Formula; Space group; Functional; Result
MgLiCuSnSe4; I-4; GGA-PBEsol; "elastic stiffness constant C33 59.46 GPa; elastic stiffness constant C44 20.16 GPa; highest Γ-point phonon frequency of the simulation cell 361.7 cm⁻¹; excess enthalpy over a mechanical mixture of I-4 MgCu2SnSe4 and I-4 MgLi2SnSe4 7.497 meV per atom; νH 0.340; longitudinal sound speed in the polycrystalline material 3.848 km/s"
Ti2CuAs4 (titanium copper arsenide); P-4m2, #115; GGA-PBEsol; "elastic stiffness constant C33 131.3 GPa; elastic stiffness constant C44 58.17 GPa; νH 0.315; longitudinal sound speed in the polycrystalline material 5.221 km/s; polycrystalline transverse sound velocity 2.714 km/s; θD from elastic constants 355.9 K"
BaLuO6I; P312; BLYP; "elastic stiffness constant C33 72.33 GPa; elastic stiffness constant C44 27.48 GPa; νH 0.311; longitudinal sound speed in the polycrystalline material 4.458 km/s; polycrystalline transverse sound velocity 2.335 km/s; θD from elastic constants 296.8 K"
Sn3Ge8C; P3m1; DFT-LDA; "elastic stiffness constant C33 164.6 GPa; elastic stiffness constant C44 33.86 GPa; νH 0.275; calculated Vickers hardness (empirical relation) 5.367 GPa; longitudinal sound speed in the polycrystalline material 4.449 km/s; polycrystalline transverse sound velocity 2.478 km/s"
Li-Ca-Ru-Ga compound LiCaRuGa3; R3m, #160; GGA-PBEsol; "elastic stiffness constant C33 188.4 GPa; elastic stiffness constant C44 43.09 GPa; νH 0.297; longitudinal sound speed in the polycrystalline material 4.920 km/s; polycrystalline transverse sound velocity 2.646 km/s; θD from elastic constants 340.6 K"
AsGa2In2Sb3; P3m1, #156; GGA-PBEsol; "elastic stiffness constant C33 103.2 GPa; elastic stiffness constant C44 20.53 GPa; νH 0.288; calculated Vickers hardness (empirical relation) 3.580 GPa; longitudinal sound speed in the polycrystalline material 3.772 km/s; polycrystalline transverse sound velocity 2.059 km/s"
GaAlO3; R-3; r²SCAN; "elastic stiffness constant C33 437.1 GPa; elastic stiffness constant C44 110.1 GPa; νH 0.277; longitudinal sound speed in the polycrystalline material 8.897 km/s; polycrystalline transverse sound velocity 4.944 km/s; θD from elastic constants 785.5 K"
CdHgS2; I-42d; GGA-PBEsol; "elastic stiffness constant C33 73.34 GPa; elastic stiffness constant C44 25.24 GPa; νH 0.374; longitudinal sound speed in the polycrystalline material 3.657 km/s; polycrystalline transverse sound velocity 1.638 km/s; θD from elastic constants 187.8 K"
Ca-Ag-In compound Ca2AgIn; P4/mmm, #123; GGA-PBEsol; "elastic stiffness constant C33 50.14 GPa; elastic stiffness constant C44 32.99 GPa; νH 0.289; longitudinal sound speed in the polycrystalline material 3.695 km/s; polycrystalline transverse sound velocity 2.014 km/s; θD from elastic constants 226.4 K"
ordered PbGe0.5Si4.5; P3m1, #156; GGA-PBEsol; "elastic stiffness constant C33 139.3 GPa; elastic stiffness constant C44 29.87 GPa; νH 0.299; longitudinal sound speed in the polycrystalline material 5.106 km/s; polycrystalline transverse sound velocity 2.734 km/s; θD from elastic constants 320.4 K"
La3N2S; P-3m1, #164; GGA-PBEsol; "elastic stiffness constant C33 186.3 GPa; elastic stiffness constant C44 70.38 GPa; directionally averaged bare plasma frequency 3.342 eV; Drude ħω_p (ab-plane component) 3.935 eV; Drude ħω_p (c-axis component) 1.595 eV; direction-averaged resistivity scaling figure of merit (ρ0λ) 27.64 10⁻¹⁶ Ω m²"
Hf2WB2 (hafnium tungsten boride); P4/mbm, #127; GGA-PBEsol; "elastic stiffness constant C33 398.1 GPa; elastic stiffness constant C44 186.6 GPa; νH 0.216; longitudinal sound speed in the polycrystalline material 5.562 km/s; polycrystalline transverse sound velocity 3.347 km/s; θD from elastic constants 467.8 K"